Computed values

Formula & Space group & Case & Functional & Remark & Isotropic ⁸⁷Sr hyperfine coupling a [MHz] & Axial ⁸⁷Sr hyperfine coupling b (A∥ = a + 2b) [MHz] \\
\hline
tetragonal SrTiO3 & I4/mcm & vacancy of O next to a vacancy of Ti, charge -1, spin 1/2, on the O site with 4 Sr and 2 Ti at a mean 2.49 Å, about C1 symmetry, nucleus: Sr with 11 O at 2.51 to 2.84 Å, 2.51 Å from the atom with the most spin & PBEsol on HSE06 geometries & this charge is never the stable one; some of the distortion may be the host's own; the isotropic part lacks core polarization & 2.23 & -0.19 \\